Within r2SCAN+rVV10 with HSE06 band edges, PtIn2(110)/cubic CdSe(110) (remark: this method failed a lab check: a barrier's change between two metals on one substrate) is found to have an Ec − EF at the interface of 0.01 eV and an EF − Ev at the interface of 1.38 eV.
Within r2SCAN+rVV10, an Al(001)/MgO(110) stack (remark: this method failed a lab check: a work of adhesion's change between two substrates) is found to have a work of interfacial separation per unit area of 1.77 J m⁻², an adhesion work (no more than twice the surface energy of the metal) of 1.77 J m⁻² and a Young contact angle θY of 61 deg.
MoN(11-20)/MgB9N(0001) was studied in r2SCAN+rVV10 with HSE06 band edges (remark: this method failed a lab check: a barrier's change between two metals on one substrate), where its Ec − EF at the interface equals 1.38 eV and its EF − Ev at the interface equals 0.98 eV.
Within HSE06 + SOC, the CdTe/Hg0.5Mg0.5Te heterojunction, strained to CdTe (110) is found to have a CBO (second layer relative to the first layer) of -0.170 eV, a VBO (first layer relative to the second layer) of 0.057 eV, a calculated Eg(first layer) of 1.266 eV and a calculated Eg(second layer) of 1.154 eV.